At the DD-RSH-CAM level, vanadium substituting for Ga in CuAu-ordered GaAlAs2 [P-4m2] (alloy with ordered site occupancies) shows a distance from the V atom to its nearest neighbour, As (charge 0) of 2.48 Å, a displacement of the V atom from the lattice site (charge 0) of 0.02 Å, a distance from the V atom to its nearest neighbour, As (charge -1) of 2.54 Å and a displacement of the V atom from the lattice site (charge -1) of 0.15 Å.